Compound & Symmetry & System & Functional & Remark & Result \\
\hline
RbSiH₂ & C2 & +2% biaxial strain in the (100) plane & MS0 & - & strain energy E_s 1.062 meV per atom; mean biaxial stress (tension positive) 0.380 GPa \\
CsLiI2 & P4/nmm & -3% uniaxial strain along [001] & PET-OMat-S (machine-learned potential) & - & strain energy E_s 2.552 meV per atom; uniaxial stress (tension positive) -0.664 GPa \\
2H-gold & - & -1% uniaxial strain along [11-20] & HSE12s & doubtful: the k-mesh, or the interpolation on it, may be too coarse & strain energy E_s -0.519 meV per atom; uniaxial stress (tension positive) 0.533 GPa \\
L12 TaCo₃ & Pm3̄m & -0.75% biaxial strain in the (001) plane & EAM (force field) & - & strain energy E_s 1.030 meV per atom; mean biaxial stress (tension positive) -1.806 GPa \\
CsPbInCl₆ & P312 & -2.4% uniaxial strain along [11-20], other dimensions held & r²SCAN+rVV10 & - & strain energy E_s 1.678 meV per atom; uniaxial stress (tension positive) -0.627 GPa \\
thortveitite-type yttrium pyrosilicate & - & +1.5% biaxial strain in the (100) plane & DFT-PBEsol & - & strain energy E_s 3.413 meV per atom; mean biaxial stress (tension positive) 2.820 GPa \\
Al2CS & P-4m2 & +6.75% shear strain between [001] and [110] & PET-OMat-S (machine-learned potential) & - & strain energy E_s 17.37 meV per atom; σ_shear 5.381 GPa \\
ordered Mg₀.₅Zn₀.₅O & P4̄m2 & +2% biaxial strain in the (001) plane & rigid-ion Morse (force field) & - & strain energy E_s 1.752 meV per atom; mean biaxial stress (tension positive) 1.100 GPa \\